Calculated properties

PBEsol on HSE06 geometries gives an antimony dopant on an aluminum site in alpha-Al2O3 (charge +1, spin 1/2, about C3 symmetry, nucleus: Al with 6 O at 1.81 to 1.98 Å, 2.93 Å from the atom with the most spin, mean of 3 alike) (remark: this charge is never the stable one; the isotropic part lacks core polarization) an isotropic component of the aluminum-27 hyperfine interaction of -3.48 MHz and a ²⁷Al dipolar hyperfine coupling b (A∥ = a_iso + 2b) of 0.35 MHz.

r²SCAN on HSE06 geometries predicts that a nitrogen-on-aluminum antisite in AlN (charge -3, spin 1/2, about C1 symmetry, nucleus: Al with 4 N at 1.83 to 1.90 Å, 3.64 Å from the atom with the most spin) (remark: the isotropic part lacks core polarization) has an isotropic component of the aluminum-27 hyperfine interaction of 5.52 MHz and a ²⁷Al dipolar hyperfine coupling b (A∥ = a_iso + 2b) of 0.51 MHz.